Simulation summary

We ran QSGW with the vertex on Zn$_{2}$SnSiN$_{4}$ (space group Pc, No. 7) and found that its vertex-corrected QSGW band gap is 3.59 eV and its minimum direct band gap from QSGW with vertex corrections is 3.70 eV. We ran QSGW with the vertex on Cs$_{2}$TaVN$_{4}$ (space group F$\bar{4}$3m, No. 216) and found that its vertex-corrected QSGW band gap is 2.18 eV and its minimum direct band gap from QSGW with vertex corrections is 2.22 eV. When delafossite AuAlO$_{2}$ (space group R$\bar{3}$m, No. 166) is calculated with QSGW with the vertex, the vertex-corrected QSGW band gap is 2.07 eV and the minimum direct band gap from QSGW with vertex corrections is 3.30 eV. We ran QSGW with the vertex on ZnBeSe$_{2}$ (space group Pmn2$_{1}$, No. 31) and found that its vertex-corrected QSGW band gap is 4.05 eV and its minimum direct band gap from QSGW with vertex corrections is 4.05 eV. We ran QSGW with the vertex on SbOF$_{3}$ (space group P2$_{1}$/m, No. 11) and found that its vertex-corrected QSGW band gap is 7.69 eV and its minimum direct band gap from QSGW with vertex corrections is 8.03 eV. We ran QSGW with the vertex on Na$_{2}$TlVO$_{4}$ (space group I$\bar{4}$2m, No. 121) and found that its vertex-corrected QSGW band gap is 5.58 eV and its minimum direct band gap from QSGW with vertex corrections is 5.58 eV. We ran QSGW with the vertex on SrLaAlTiO6 (space group R3) and found that its vertex-corrected QSGW band gap is 5.63 eV and its minimum direct band gap from QSGW with vertex corrections is 5.66 eV. When OsSeS (space group P2$_{1}$3, No. 198) is calculated with QSGW with the vertex, the vertex-corrected QSGW band gap is 0.72 eV and the minimum direct band gap from QSGW with vertex corrections is 1.06 eV. We ran QSGW with the vertex on Mg$_{5}$Zn$_{7}$O$_{12}$ (space group Pm, No. 6) and found that its vertex-corrected QSGW band gap is 5.49 eV and its minimum direct band gap from QSGW with vertex corrections is 5.49 eV. We ran QSGW with the vertex on Cs$_{2}$Sb$_{2}$TeS$_{3}$ (space group P$\bar{1}$, No. 2) and found that its vertex-corrected QSGW band gap is 2.63 eV and its minimum direct band gap from QSGW with vertex corrections is 2.67 eV. When HgIn2O4 (space group Fd-3m) is calculated with QSGW with the vertex, the vertex-corrected QSGW band gap is 2.69 eV and the minimum direct band gap from QSGW with vertex corrections is 2.73 eV. We ran QSGW with the vertex on GeNb$_{2}$Te$_{4}$ (space group P2$_{1}$/c, No. 14) and found that its vertex-corrected QSGW band gap is 0.18 eV and its minimum direct band gap from QSGW with vertex corrections is 0.53 eV.